Computed values

Formula	Space group	System	Functional	Remark	ΔHf (EF = E_VBM + Eg/2) [eV]
WOBr4	I4	O on Br's site, in equilibrium with the phases into which the crystal would decompose	r²SCAN+rVV10 with HSE06 band edges	-	1.85
WYN3	P21/m	point defect H(i), growth conditions most conducive to defect formation	r²SCAN with HSE06 band edges	-	0.20
Cu2SiSe3	Cc	point defect N(Se), at (0.39, 0.08, 0.14) on Wyckoff site 4a, growth optimized to form this defect	r²SCAN with HSE06 band edges	-	1.85
BeAg2GeS4	I-4	point defect V(Be), growth conditions most conducive to defect formation	r²SCAN with HSE06 band edges	further charges may be stable	0.55
rhodium(III) oxide(II)	-	point defect V(O), 4c site (0, 0.55, 0.25), most favorable growth conditions for this defect	r²SCAN with HSE06 band edges	further charges may be stable	1.41
BaSiO3 (barium metasilicate)	R-3m	point defect V(O), Wyckoff position 18h (0.14, 0.86, 0.56), at the chemical potential limit most favourable to the defect	r²SCAN with HSE06 band edges	further charges may be stable	-0.40
CaBr2·6H2O	P321	point defect Cl(O), 3e site at (0.3, 0, 0), most favorable growth conditions for the defect	r²SCAN+rVV10 with HSE06 band edges	-	2.55
Li3AlN2 (lithium aluminum nitride)	Ia-3	point defect Li(i), growth conditions most conducive to defect formation	r²SCAN with HSE06 band edges	-	1.01
AlZnLa3S7	P63	point defect V(Zn), growth conditions most conducive to defect formation	r²SCAN with HSE06 band edges	-	-0.16
tetradymite-type Sb2Te2Se	-	point defect V(Te), growth conditions most conducive to defect formation	r²SCAN+rVV10 with HSE06 band edges	further charges may be stable	1.34
Zn2TiO4	P4322	Al on Zn's site, site 4a at 0 0.24 0, in the growth that favours it most	r²SCAN with HSE06 band edges	further charges may be stable	-1.04
CaTi2O5	Pbam	Ca on Ti's site, site 4h at 0.12 0.64 0.5, in the growth that favours it most	r²SCAN with HSE06 band edges	-	2.80
Si5O(PO4)6 (silicon oxide phosphate)	R-3	point defect C(O), Wyckoff site 18f, x = 0.08, y = 0.87, z = 0.14, optimal growth conditions for forming this defect	r²SCAN with HSE06 band edges	-	4.66
Ga5As3S3	Pmm2	point defect O(As), 1c site (0.5, 0, 0.26), most favorable growth conditions for this defect	r²SCAN with HSE06 band edges	-	2.06
CaGa2Se4 (calcium selenogallate)	I422	point defect Li(Ca), growth conditions most conducive to defect formation	r²SCAN+rVV10 with HSE06 band edges	further charges may be stable	0.10
BiSiSe3	R-3	point defect V(Bi), growth conditions most conducive to defect formation	r²SCAN+rVV10 with HSE06 band edges	further charges may be stable	0.73